DFT results

Within r2SCAN+U, of the electrons alone, at long wavelengths, TiV2O7 (space group Pa-3) is found to have a birefringence of 0.000 and a refractive index of 2.177.
Within r2SCANh, of the electrons alone, at long wavelengths, NaNbO2F2 (space group P2_1) is found to have a birefringence of 0.428 and a refractive index of 1.781.
Within r2SCANh, of the electrons alone, at long wavelengths, BaTi2O3F4 (space group C2/m) is found to have a birefringence of 0.199 and a refractive index of 1.876.
LuB3O6 (space group Ibam) was studied in r2SCAN, of the electrons alone, at long wavelengths, where its birefringence equals 0.036 and its refractive index equals 1.761.
Ba2MoO5 (space group I4cm) was studied in r2SCAN, of the electrons alone, at long wavelengths, where its birefringence equals 0.061 and its refractive index equals 1.937.
Ra4Ba2Hf5TiO18 (space group Amm2) was studied in r2SCAN, of the electrons alone, at long wavelengths, where its birefringence equals 0.026 and its refractive index equals 2.113.
Rb2As3 (space group Fmmm) was studied in r2SCAN, of the electrons alone, at long wavelengths, where its birefringence equals 0.410 and its refractive index equals 2.285.
Within HSE06, on the structure from r2SCAN+U, of the electrons alone, at long wavelengths, KLaMn2O6 (space group Fm-3m) is found to have a birefringence of 0.000 and a refractive index of 2.742.